First-principles data

## amorphous In-Ga-Zn-O (In:Ga:Zn = 4:2:3), O atom (neighbours Zn at 1.93 Å (which has 3 O), Zn at 2.02 Å (4 O), In at 2.17 Å (4 O), In at 2.18 Å (5 O); 2.6 Å from the defect) at an O vacancy holding one H (charge +1; as H on metal; the missing O was bonded to 2 In and 1 Zn; nearest metals In at 2.0 Å, Zn at 2.1 Å, In at 2.1 Å, Ga at 3.5 Å and In at 3.5 Å)
LAK ΔSCF on r2SCAN geometries results
remark: not checked against measurements; a learned potential made the glass; without the cell's charged background, about 0.2 eV higher per unit of positive charge
O 1s core-level binding energy shift relative to the O average in the defect-free film: 0.59 eV

## amorphous InGaZn₄O₇ with an amorphous Al₂O₃ overlayer, O atom (bonded to 1 H at 0.97 Å and 2 Al at 1.83 to 1.91 Å; bonded to the added H; 2.6 Å into the amorphous Al2O3 from the interface) at an O vacancy with added 2 H (charge +2; 1.2 Å into the amorphous Al2O3 from the interface) in a stack
HSE06 ΔSCF results
remark: atoms' shifts narrowly missed their lab check; one small model of the interface; includes a wider rearrangement of the stack
ΔE_B(O 1s) relative to the same atom in the defect-free system: 2.46 eV

## amorphous GaZnO_x (Ga/Zn = 1/1), O atom (of a hydroxyl; neighbours Ga at 1.83 Å (which has 4 O), Zn at 2.03 Å (4 O); H at 0.997 Å; 1.0 Å from the defect) at interstitial H (charge -1; as a hydroxyl; nearest metals Zn at 2.3 Å, Ga at 2.3 Å, Ga at 2.5 Å, Ga at 3.2 Å and Zn at 3.3 Å)
r2SCAN ΔSCF results
remark: a learned potential made the glass; it may ionize in a larger cell; metals trap two of the electrons, and in HSE06 such forms are almost never as stable as charge +1; includes a lasting rearrangement of the glass; without the cell's charged background, about 0.2 eV higher per unit of positive charge
O 1s core-level binding energy shift relative to the O average in the defect-free film: 0.63 eV

## low-density amorphous InGaZnO₄ (5.24 g/cm³), O atom (neighbours Ga at 1.86 Å (which has 4 O), Zn at 1.94 Å (4 O), In at 2.21 Å (6 O)), undefected host, quenched structure no. 5
LAK ΔSCF on r2SCAN geometries results
remark: not checked against measurements; a learned potential made the glass
O 1s core-level binding energy shift relative to the O average in the defect-free film: -0.06 eV

## TiN(001)–monoclinic HfO₂(010)–TiN(001) sandwich structure, O atom (bonded to 4 Hf at 2.18 to 2.65 Å; 2.1 Å from the defect's centre; 3.8 Å into the monoclinic HfO2(010) from the electrode's outer plane) at interstitial H (1.7 Å into the monoclinic HfO2(010) from the electrode's outer plane) in a stack
PBEsol ΔSCF on r2SCAN geometries results
remark: atoms' shifts narrowly missed their lab check; one small model of the interface; the stack has a lower, rebuilt form; includes a wider rearrangement of the stack; atoms move off their sites
ΔE_B(O 1s) relative to the same atom in the defect-free system: -0.82 eV
initial-state component of the O 1s CLS vs. the same atom in the defect-free cell: -0.73 eV
core-hole screening contribution to the O 1s shift with respect to the same atom in the absence of the defect: -0.09 eV

## rutile TiO2 (P42/mnm), Ga on Ti's site, charge -1, atom: O with 2 Ti at 1.90 to 1.94 Å and 1 Ga at 1.97 Å, 2.0 Å from the defect
r2SCAN ΔSCF results
remark: such values missed their lab check
O 1s binding energy shift with respect to the pristine bulk: -0.04 eV
initial-state term of ΔE_B(O 1s) (defective minus perfect crystal): -0.14 eV
final-state contribution to the O 1s core-level shift relative to the perfect crystal: 0.10 eV

## amorphous In-Ga-Zn-O (In:Ga:Zn = 4:1:1), O atom (neighbours Zn at 1.93 Å (which has 4 O), In at 2.07 Å (5 O), In at 2.16 Å (5 O); 2.56 Å from the defect) at interstitial H (charge -1; as H on metal; nearest metals In at 1.9 Å, Zn at 2.0 Å, In at 2.0 Å, Ga at 3.2 Å and In at 3.5 Å)
HSE06 ΔSCF on r2SCAN geometries results
remark: not checked against measurements; a learned potential made the glass; usually not the lowest form at this charge; without the cell's charged background, about 0.2 eV higher per unit of positive charge
O 1s core-level binding energy shift relative to the O average in the defect-free film: -0.85 eV

## (100)-oriented orthorhombic Hf₀.₅Zr₀.₅O₂ on amorphous SiO₂, O atom (bonded to 2 Si at 1.62 to 1.63 Å with an angle of 143°; 5.2 Å from the defect's centre; 4.5 Å into the amorphous SiO2 from the interface) at an O vacancy (charge 0; 4.6 Å into the amorphous SiO2 from the interface) in a stack
PBEsol ΔSCF on HSE06 geometries results
remark: atoms' shifts narrowly missed their lab check; one small model of the interface; the alloy is an ordered stand-in
ΔE_B(O 1s) relative to the same atom in the defect-free system: -0.03 eV
initial-state component of the O 1s CLS vs. the same atom in the defect-free cell: -0.06 eV
core-hole screening contribution to the O 1s shift with respect to the same atom in the absence of the defect: 0.03 eV

## amorphous SiO₂ with an amorphous Al₂O₃ overlayer, O atom (bonded to 2 Si at 1.60 to 1.61 Å with an angle of 150°; 2.4 Å from the defect's centre; 6.4 Å into the amorphous SiO2 from the interface) at an O vacancy (charge 0; 5.9 Å into the amorphous SiO2 from the interface) in a stack
HSE06 ΔSCF results
remark: atoms' shifts narrowly missed their lab check; one small model of the interface
ΔE_B(O 1s) relative to the same atom in the defect-free system: -0.28 eV

## α-cristobalite SiO₂(101) surface with 4.9 single silanol groups per nm², O atom (in C2H6InO3; bonded to C, O and In) of the adsorbed product of the step O-InMe2* + O3 → O-InMe(OOOMe)* (earlier: InMe3 binds at O-H and loses Me as CH4), adsorption density 0.61 nm⁻²
PBEsol ΔSCF on r2SCAN+rVV10 geometries results
remark: not checked against measurements; the product may have lower forms
chemical shift ΔE_b of the oxygen 1s binding energy relative to oxygen bonded to oxygen in O₃ vapour: -2.23 eV

## bare Pnma-NiSi(010) (shortest cell edge along b), O atom (in OS; bonded to S, and to Si of the surface) of reacted SOCl2 (split into OS (on Ni and Si) and 2 × Cl (on Si)), adsorption density 0.89 nm⁻²
RPBE ΔSCF on r2SCAN+rVV10 geometries results
remark: not checked against measurements; the thin slab distorts; the surface is metastable, as it has a lower form; other products may be lower
BE(O 1s) + Φ(adsorbate-free surface) − BE(O 1s, O bonded to S in SOCl₂ gas): -3.58 eV

## amorphous In-Ga-Zn oxide (In:Ga:Zn = 2:3:1), O atom (neighbours In at 2.04 Å (which has 5 O), In at 2.08 Å (6 O), In at 2.11 Å (6 O); 2.63 Å from the defect) at interstitial H (charge -1; as H on metal; nearest metals In at 1.8 Å, In at 2.1 Å, Ga at 2.9 Å, In at 3.0 Å and Ga at 3.4 Å)
r2SCAN ΔSCF results
remark: not checked against measurements; a learned potential made the glass; usually not the lowest form at this charge; without the cell's charged background, about 0.2 eV higher per unit of positive charge
O 1s core-level binding energy shift relative to the O average in the defect-free film: -0.87 eV

## BN (F-43m), O on N's site next to O on N's site, charge 0, atom: O with 3 B at 1.53 to 1.54 Å, part of the defect
PBEsol ΔSCF on r2SCAN geometries results
remark: such values missed their lab check
ΔE_B(O 1s) relative to O_N (q = +1): -1.66 eV

## amorphous HfO2 on amorphous InGaZnO4, O atom (bonded to 3 In at 2.08 to 2.29 Å; 2.6 Å from the defect's centre; 4.2 Å into the amorphous InGaZnO4 from the interface) at an O vacancy (charge 0; 5.2 Å into the amorphous InGaZnO4 from the interface) in a stack
r2SCAN ΔSCF on HSE06 geometries results
remark: atoms' shifts narrowly missed their lab check; one small model of the interface
O 1s XPS peak shift toward higher binding energy from the average position inside the amorphous InGaZnO₄ before the defect is introduced: -0.70 eV

## m-HfO₂(001) on a-SiO₂, O atom (bonded to 1 Si at 1.65 Å and 2 Hf at 2.11 to 2.44 Å; 1.5 Å from the defect's centre; 0.3 Å into the monoclinic HfO2 from the interface) at an O vacancy (charge +2; 1.8 Å into the monoclinic HfO2 from the interface) in a stack
HSE06 ΔSCF results
remark: atoms' shifts narrowly missed their lab check; one small model of the interface; atoms move off their sites
O 1s BE shift vs. the mean BE inside defect-free m-HfO₂: 1.71 eV

## B4 ZnO, osmium substituting for zinc (Os_Zn), charge +2, atom: O with 1 Os at 1.91 Å and 3 Zn at 2.06 to 2.11 Å, 1.9 Å from the defect
PBEsol ΔSCF on r2SCAN geometries results
remark: such values missed their lab check
O 1s binding energy shift with respect to the pristine bulk: 1.66 eV

## c-In₂O₃, complex formed by silicon substituting for indium and silicon substituting for indium (Si_In–Si_In), charge +2, on the In site with 6 O at 2.13 to 2.23 Å, atom: O with 1 Si at 1.69 Å and 2 In at 2.35 to 2.48 Å, 1.7 Å from the defect
HSE06 ΔSCF on r2SCAN geometries results
remark: such values missed their lab check
O 1s binding energy shift with respect to the pristine bulk: 1.13 eV

## Si(001)/SiO₂/HfO₂ structure with aluminum incorporated in the gate dielectric, O atom (bonded to 2 Si at 1.63 to 1.64 Å with an angle of 119°; 2.4 Å into the amorphous SiO2 from the SiO2/HfO2 interface nearest the channel's lower face) in a stack
r2SCAN ΔSCF on HSE06 geometries results
remark: atoms' shifts narrowly missed their lab check; one small model of the interface
O 1s core-level shift relative to the mean binding energy inside the amorphous SiO₂ on the channel's top face: 0.21 eV

## zinc-blende GaAs (F-43m, no. 216), complex formed by boron substituting for gallium and oxygen substituting for arsenic (B_Ga–O_As), charge -1, atom: O with 1 B at 1.31 Å and 1 Ga at 1.97 Å, part of the defect
PBEsol ΔSCF on r2SCAN geometries results
remark: such values missed their lab check; one k-point can split like atoms by about 0.3 eV; less sure, as charge may have moved towards the hole
ΔE_B(O 1s) relative to O_As (q = +1): -0.14 eV

## A-type La₂O₃, complex formed by silicon substituting for lanthanum and a lanthanum vacancy defect (Si_La–v_La), charge -2, atom: O with 3 La at 2.28 to 2.31 Å, 2.5 Å from the defect
PBEsol ΔSCF on r2SCAN geometries results
remark: such values missed their lab check
O 1s BE shift referenced to the same crystallographic site in the pristine host: -0.60 eV
O 1s core-level binding energy shift relative to the average over O sites in the perfect crystal: -0.47 eV

## hydroxylated m-HfO₂(-111) with terminal and bridging OH coverages of 2.3 and 2.3 nm⁻², O atom (bonded to H and C; donating an H bond to O) of intact adsorbed HCOOH, adsorption density 0.76 nm⁻²
PBEsol ΔSCF on r2SCAN+rVV10 geometries results
remark: not checked against measurements; at best metastable, as a reacted form is lower
O 1s core-electron binding energy shift (ΔCEBE) relative to the O with bonded neighbours H and C in HCOOH vapour: -1.86 eV

## bare, unpassivated (110) NiAl, O atom (bonded to N, and to Al of the surface) of intact adsorbed Co(CO)3(NO), adsorption density 1.08 nm⁻²
RPBE ΔSCF on r2SCAN+rVV10 geometries results
remark: not checked against measurements
BE(O 1s) + Φ(adsorbate-free surface) − BE(O 1s, O bonded to N in Co(CO)₃(NO) gas): -5.13 eV

## amorphous In-Zn oxide (In:Zn = 5:1), hydroxyl's O at interstitial H (charge +1)
r2SCAN ΔSCF results
remark: a learned potential made the glass; without the cell's charged background, about 0.2 eV higher per unit of positive charge
site-averaged O 1s CLS (8 sites, site BE minus mean O BE in the defect-free film): 1.68 eV
O 1s core-level binding energy shift relative to the O average in the defect-free film (minimum over 8 sites): 1.20 eV
ΔBE(O 1s) relative to the O mean in the defect-free film (max of 8 sites): 2.24 eV

## clean β-Si₃N₄(0001) surface, O atom (in CH3O; bonded to C, and to Si of the surface) of reacted MeOH (split into CH3O (on Si) and H (on N)), adsorption density 0.67 nm⁻²
HSE06 ΔSCF on r2SCAN+rVV10 geometries results
remark: not checked against measurements; the surface is metastable, as it has a lower form; other products may be lower
O 1s core-level shift relative to O bonded to H and C in gas-phase methanol: -1.85 eV